DFT results

Q: What does DFT (r2SCAN) give for the (211) surface of Ta3Al2C (P4132)?
A: The surface energy is 2.7 J m⁻².

Task: estimate the r²SCAN with independent particles and HSE06's gap, where absorption reaches 1 per μm result for Al4C2SeS (I-4, #82) (remark: 1.52 eV above the gap).
Answer: photon energy at which the absorption coefficient reaches 1 μm⁻¹ 3.81 eV

Task: estimate the r²SCAN+U result for Li2NiTi4O20P4 (P-1, #2).
Answer: formation energy -2.8 eV atom⁻¹

Q: What does r²SCAN+DMFT at 600 K with a fixed double counting, paramagnetic, with an assumed rate for phonons give for GaFe3N (R-3m, #166)?
A: The DMFT resistivity at 600 K is 138 μΩ-cm and the DFT+DMFT thermopower S(600 K) is 1.1 μV/K.

Q: What does hybrid DFT (HSE06) give for CsTlHg2Se4 (I-42m) (no spin)?
A: The formation energy is -0.4 eV atom⁻¹.

Task: estimate the r²SCAN+U result for VLiOF3 (P21, #4) (remark: the magnetic order is undecided).
Answer: maximum atomic magnetic moment μ_max 0.76 μB, magnetic polarization J 0.17 T and energy advantage of parallel spin alignment over the best alternative arrangement 0.0 meV per magnetic atom

Q: What does DFT (r2SCAN) give for ThMn2Ge2 (I4/mmm)?
A: The net magnetization is 0.0 μB/atom.

Q: What does HSE06 with spin-orbit coupling where it matters give for C4N6 (Cmce)?
A: The conduction-band effective mass is 3.54 m_e.

Task: estimate the DFT (r2SCAN) result for a (01-18)-oriented surface of Co9ZrSc2 (R-3m, #166).
Answer: surface energy 2.2 J m⁻²

Task: estimate the DFT (r2SCAN) result for beta-PtO2.
Answer: shear modulus 99 GPa and Young's modulus 261 GPa

Task: estimate the DFT (r2SCAN) result for Sn2InNa6 (R-3m, #166).
Answer: formation energy -0.2 eV atom⁻¹

Q: What does AMSET (on r²SCAN's bands) give for Ag6Si2O7 (P2/c, #13)?
A: The photodiode electron mobility μn is 25.1 cm² V⁻¹ s⁻¹ and the μp in the photodiode is 1.0 cm² V⁻¹ s⁻¹.